crystal; symmetry; functional; r2SCAN-based isotropic Migdal–Eliashberg critical temperature corrected for spin-orbit interaction where applicable [K]
FeB-type titanium monosilicide; -; isotropic Eliashberg theory in r2SCAN; 0.0
La6Rh2Ag; P-31m; isotropic Eliashberg theory in r2SCAN; 3.0